Simulation summary

| Crystal | System | Method | Remark | C 1s core-level binding energy relative to EF (calibrated against one experimental peak) [eV] |
|---|---|---|---|---|
| bare Ru(0001) surface | C atom (in C5H16NSi2; bonded to 3 H and Si; one of 5 alike) of reacted SiMe3(NHSiMe3) (split into C5H16NSi2 (on Ru) and CH3 (on Ru)), surface concentration Γ = 0.99 nm⁻² | PBEsol ΔSCF on r2SCAN+rVV10 geometries | its lab check passed, but had no case like this; other products may be lower | 283.92 |